First-principles data

With RPBE//rev-vdW-DF2, we obtain for the reaction Rh(C2H4)2(acac)* → Rh(C2H4)(acac)* + C2H4* on Rh(111) precovered with 1.3 acac per nm² (1.57 nm² cell, acac: acetylacetonate) (remark: DFT didn't follow the whole path; the reactant is unbound in this method, so this means little) an energy barrier for the surface reaction from the adsorbed initial state of 0.58 eV.